DFT results

Ca6PAsCl6 [P4/mmm] was studied in DFT (PBE), where its mean electron effective mass equals 0.46 m_e. Within DFT (r2SCAN), Cs<sub>2</sub>BiAsO<sub>4</sub> [#5] (on the lattice of Cs2BiSbO4) is found to have a mean electron effective mass of 0.92 m_e. Within revPBE, Hf<sub>3</sub>Si<sub>3</sub>N<sub>8</sub> [#5] is found to have a mean electron effective mass of 0.64 m_e. In experiments on BaTiO3 (P4mm), the electron mass is 6.5 m_e (n-type). rhombohedral BaTiO<sub>3</sub> (-1.2% biaxial strain in the (0001) plane) was studied in vdW-DF-cx, where its mean electron effective mass equals 0.76 m_e. Within DFT (PBEsol), In4GaAs2P3 [I-4m2] is found to have a mean electron effective mass of 0.03 m_e. B<sub>2</sub>Al<sub>2</sub>N<sub>3</sub>P [#6] was studied in DFT (PBEsol), where its mean electron effective mass equals 0.45 m_e. AgLi<sub>2</sub>F<sub>3</sub> [#71] (at 4.5 GPa) was studied in DFT (PBEsol), where its mean electron effective mass equals 0.69 m_e. Within PBE+D3(BJ), ordered WS<sub>0.25</sub>Se<sub>1.75</sub> [#6] (+2.4% shear strain between [010] and [001]) (remark: doubtful) is found to have a mean electron effective mass of 0.46 m_e.